Simulation summary

rock-salt NaBr [Fm-3m] (+1.5% biaxial strain in the (001) plane) was studied in HSE, where its computed Eg equals 5.36 eV. As measured, unstrained NaBr (Fm-3m) has a band gap of 7.4 eV.
GaAl2As3 [I-4m2] (+1% biaxial strain in the (001) plane) was studied in GW (G₀W₀@PBE), where its computed Eg equals 1.74 eV.